Calculated properties

Compound	System	Method	Remark	Coverage-induced shift of the transition-state energy from its clean-surface value, both relative to the gas phase [eV]
*(CH3)2NNH2 → *CH3N(CH2)NH2 + *H on NH*-precovered Ir(111), 7.8 NH* nm⁻²	lateral cell area: 1.03 nm²	r2SCAN+rVV10//rev-vdW-DF2	the same calculation in rev-vdW-DF2 missed its lab check on clean surfaces' barriers; the layer has a lower arrangement that the search missed; it binds differently on the clean surface	1.86
*H2O → *OH + *H on C6H6*-precovered Mo(110), 1.7 C6H6* nm⁻²	lateral cell area: 1.75 nm²	rev-vdW-DF2	this method missed its lab check on clean surfaces' barriers; the clean surface's cell may differ in width	0.09
Si2H6* scission to SiH3SiH2* + H* on Si-terminated IrSi (011) (axis convention b < a < c) precovered by 5.1 F nm⁻²	lateral cell area: 1.57 nm²	r2SCAN+rVV10//rev-vdW-DF2	the same calculation in rev-vdW-DF2 missed its lab check on clean surfaces' barriers; the clean surface's value is doubtful	-0.41
the reaction COOH* → CO2* + H* on Rh(211) precovered with 5.6 CO per nm²	1.07 nm² cell	optB88-vdW//rev-vdW-DF2	the same calculation in rev-vdW-DF2 missed its lab check on clean surfaces' barriers; the barrier may be too high, as the path starts above the reactants' lowest state; it binds differently on the clean surface	0.26
the reaction Si2H6* → SiH3SiH2* + H* on Ni/Si-terminated NiSi(111) precovered with 1.9 Me-amd per nm²	1.54 nm² cell, Me-amd: N,N'-dimethylacetamidinate	RPBE//rev-vdW-DF2	the layer rearranges into a higher form than its reference, and a lower one may exist; the search may have missed a lower arrangement of the layer; getting through the layer probably has a higher barrier; it binds differently on the clean surface; the clean surface's cell may differ in width; the clean surface's value is doubtful	0.72
the reaction AlH(CH3)2* → Al(CH3)2* + H* on Al-terminated RuAl(100) precovered with 1.9 dmbd per nm²	1.61 nm² cell, dmbd: 2,3-dimethylbutadiene	r2SCAN+rVV10//rev-vdW-DF2	the same calculation in rev-vdW-DF2 missed its lab check on clean surfaces' barriers; the clean surface's cell may differ in width	0.26
reaction Co(Me-amd)2* → Co(CH3NC(CH3)NCH2)(Me-amd)* + H* on Co/Si-terminated CoSi(100) precovered with 5.1 CH3 per nm²	1.56 nm² cell, Me-amd: N,N'-dimethylacetamidinate	RPBE//rev-vdW-DF2	the clean surface was searched harder than the layer; it binds differently on the clean surface	3.18
reaction Ru(C6H6)(tmm)* → Ru(C6H6)* + tmm* on Ru(0001) precovered with 3.1 tmm per nm²	1.59 nm² cell, tmm: trimethylenemethane	optB88-vdW//rev-vdW-DF2	the same calculation in rev-vdW-DF2 missed its lab check on clean surfaces' barriers; the clean surface's value is doubtful; only an estimate, as no saddle converged; it binds differently on the clean surface	5.61
reaction Ni(CH2CHCH2)(Cp)* → Ni(Cp)* + CH2CHCH2* on Si-terminated NiSi2(111) precovered with 7.8 Cl per nm²	lateral cell area: 1.15 nm²	r2SCAN+rVV10//rev-vdW-DF2	the same calculation in rev-vdW-DF2 missed its lab check on clean surfaces' barriers; the surface itself rearranges; the layer rearranges into a higher form than its reference, and a lower one may exist; it binds differently on the clean surface	2.33
SiHCl3* → SiHCl2* + Cl* on Co-precovered, Si-terminated CoSi2(111) (5.4 Co/nm²)	lateral cell area: 1.12 nm²	r2SCAN+rVV10//rev-vdW-DF2	the same calculation in rev-vdW-DF2 missed its lab check on clean surfaces' barriers; may include the slab's own magnetism; the program warned about an electronic state; DFT didn't follow the whole path; it binds differently on the clean surface	-1.22
Si3H8* dissociation to SiH3SiH2SiH2* + H* on the (112) face of Si-terminated tetragonal MoSi2 carrying 1.8 C6H6 per nm²	lateral cell area: 1.65 nm²	r2SCAN+rVV10//rev-vdW-DF2	the same calculation in rev-vdW-DF2 missed its lab check on clean surfaces' barriers; the clean surface's cell may differ in width	0.32
the reaction SiH3Cl* → SiH3* + Cl* on Si-terminated NbSi2(10-12) precovered with 13.7 Si per nm²	1.53 nm² cell	RPBE//rev-vdW-DF2	the layer has a lower arrangement that the search missed; it binds differently on the clean surface	0.83
the reaction (Cp)* → cyclo[CCHCHCHCH]* + H* on Si-terminated MnP-type RhSi(011) (axes b < a < c) precovered with 12.6 Si per nm²	1.58 nm² cell	r2SCAN+rVV10//rev-vdW-DF2	the same calculation in rev-vdW-DF2 missed its lab check on clean surfaces' barriers; the barrier may be too high, as the path starts above the reactants' lowest state; the surface itself rearranges; the search may have missed a lower arrangement of the layer; the clean surface was searched harder than the layer	-0.04
decomposition of Si3H8* to SiH3SiH2SiH2* + H* over silicon-terminated tetragonal WSi2(112) with preadsorbed bromine (6.4 atoms/nm²)	lateral cell area: 1.24 nm²	r2SCAN+rVV10//rev-vdW-DF2	the same calculation in rev-vdW-DF2 missed its lab check on clean surfaces' barriers; the layer has a lower arrangement that the search missed; the surface itself rearranges; the layer rearranges into a higher form than its reference, and a lower one may exist; the saddle is mainly another motion than the bond's breaking; it binds differently on the clean surface	0.89
decomposition of CH2CH* to C2H2* + H* on the Al/Rh termination of RhAl(110) in the presence of preadsorbed aluminum (15.8 atoms/nm²)	lateral cell area: 1.01 nm²	RPBE//rev-vdW-DF2	-	0.39
SiH3CH3* → SiH2CH3* + H* on Si-terminated C54-TiSi2(111) (8.8 preadsorbed Si/nm²)	lateral cell area: 1.36 nm²	optB88-vdW//rev-vdW-DF2	the same calculation in rev-vdW-DF2 missed its lab check on clean surfaces' barriers; it binds differently on the clean surface; the clean surface's value is doubtful	0.96